SOGGA11 predicts that rhombohedral Al4InN2As3 in R3m, no. 160 has a density of states within about 0.2 eV of the Fermi level of 0.086 states/eV per atom.

r²SCAN gives triclinic ScLu2YO6 in P1, no. 1 a formation energy of -3.88 eV per atom.